Simulation summary

tetragonal RbMgH2F [P4/mmm] by DFT (LDA) -> V/N 12.7 Å3/atom
orthorhombic Gd3PdRh5In3 [Imm2] by DFT-PBEsol -> V/N 18.0 Å3/atom